diamond cubic Si (Fd-3m), (110) surface, 13.6 Å film, hydrogen-capped by r2SCAN → computed smallest valence-to-conduction band gap at the same k-point 1.151 eV; vs measured: bulk Si (Fd-3m): smallest direct gap = 3.4 eV (298 K, at Γ)
wurtzite AlN (P63mc), (10-10) surface, 13.6 Å film by HSE06@PBE → computed smallest valence-to-conduction band gap at the same k-point 4.029 eV; vs measured: bulk AlN (2H, P63mc): band gap = 6.2 eV (300 K)
wurtzite AlAs (P63mc), (11-20) surface, 6.0 Å film by r2SCAN → computed smallest valence-to-conduction band gap at the same k-point 1.625 eV; vs measured: bulk AlAs (F-43m): smallest direct gap = 3.13 eV (Γ point)
Bi4PO4Cl (C2/m), (010) surface, 7.8 Å film by PBE → computed smallest valence-to-conduction band gap at the same k-point 1.135 eV
MgHgZnS₃ (P3m1, No. 156), (112̄0) surface plane, film 4.0 angstroms in thickness by PBE → computed smallest valence-to-conduction band gap at the same k-point 2.694 eV
PbBrI (R3m), sheet, 1 layer by r²SCAN+rVV10 → computed smallest valence-to-conduction band gap at the same k-point 3.482 eV
GeBi₂Te₄ (R3̄m, No. 166), two-dimensional (2D) nanosheet, 2L by HSE06 → computed smallest valence-to-conduction band gap at the same k-point 1.104 eV; vs measured: bulk GeBi2Te4 (R-3m): band gap = 0.18 eV
Ge₄SSeTe₂ (P2₁/m, No. 11) by HSE06 → computed smallest valence-to-conduction band gap at the same k-point 0.837 eV
Ga₃PAsSb (Imm2, No. 44), (100) surface plane, film 8.2 angstroms in thickness by HSE06@PBE → computed smallest valence-to-conduction band gap at the same k-point 1.251 eV
ScInAl₂N₄ (P3m1, No. 156), (112̄0) surface plane, film 5.0 angstroms in thickness by B3LYP → computed smallest valence-to-conduction band gap at the same k-point 2.640 eV
ZnCl₂ (R3̄m, No. 166), two-dimensional (2D) nanosheet, 1 monolayer by RPBE+D3+U → computed smallest valence-to-conduction band gap at the same k-point 5.185 eV
Nb₂AsP (Imm2, No. 44), (010) surface plane, film 3.4 angstroms in thickness by PBE (remark: doubtful: the gap is so narrow that the bands may be crossed or inverted) → computed smallest valence-to-conduction band gap at the same k-point 0.060 eV
trigonal SbI₃ by r2SCAN → computed smallest valence-to-conduction band gap at the same k-point 2.300 eV; vs measured: band gap = 2.2 eV
SnBiSbTe₄ (R3̄m, No. 166), two-dimensional (2D) nanosheet, 1 monolayer by HSE06 → computed smallest valence-to-conduction band gap at the same k-point 1.034 eV
CaSb₂ (Cmcm, No. 63), (100) surface plane, film 4.6 angstroms in thickness by r2SCAN (remark: doubtful: the gap is so narrow that the bands may be crossed or inverted) → computed smallest valence-to-conduction band gap at the same k-point 0.269 eV
Mg₂HgZnTe₄ (R3m, No. 160), (112̄0) surface plane, film 11.4 angstroms in thickness by PBE → computed smallest valence-to-conduction band gap at the same k-point 1.357 eV